Calculated properties

Ag₂NiSn (Fm3̄m) by GGA-PBEsol -> enthalpy of formation 0.15 eV per atom
BrCdSbSn (Pmmn) by PET-OMAD-S (machine-learned potential) -> enthalpy of formation -0.26 eV per atom
Mg2NiCd2Zn (F222) by SCAN (remark: doubtful: it includes the strain energy of another functional's geometry) -> enthalpy of formation -0.14 eV per atom
HfW2CrN2 (P4mm) by rSCAN (remark: doubtful: it includes the strain energy of another functional's geometry) -> enthalpy of formation -0.68 eV per atom
Ge₂PbS₃ (P3̄m1) by PET-MAD-S 1.6 (machine-learned potential) -> enthalpy of formation -0.33 eV per atom
In₂O (Pn3̄m) by MACE-MPA-0 (machine-learned potential) -> enthalpy of formation -0.54 eV per atom
Mn₂STe (P3m1) by SCAN (remark: doubtful: it includes the strain energy of another functional's geometry) -> enthalpy of formation -0.64 eV per atom
cubic NZr by LDA -> enthalpy of formation -2.19 eV per atom [observed: formation enthalpy -368.4 kJ/mol (B1)]
Ba₃CaH₈ (Pm3̄m) by GGA-PBE -> enthalpy of formation -0.47 eV per atom
As₂GaTl (P4/mmm) by PET-OMat-S (machine-learned potential) -> enthalpy of formation 0.25 eV per atom
Al₃B₂GaP₆ (Cm) by GGA-PBE -> enthalpy of formation -0.34 eV per atom
BP (P6₃/mmc) by AM05 (remark: doubtful: it includes the strain energy of another functional's geometry) -> enthalpy of formation 0.03 eV per atom [observed: BP (cubic, F-43m): formation enthalpy -115.5 kJ/mol (298 K)]
In3Cu5O4 (C2/m) by PBE+D3(BJ) (remark: doubtful: it includes the strain energy of another functional's geometry) -> enthalpy of formation -0.32 eV per atom
BMo₃ (Cmcm) by GGA-PBE -> enthalpy of formation -0.19 eV per atom
C₂O₈PbSi (P3m1) by SevenNet-0 (machine-learned potential) -> enthalpy of formation -0.85 eV per atom
ORbSeY (Pmm2) by GGA-PBEsol -> enthalpy of formation -1.97 eV per atom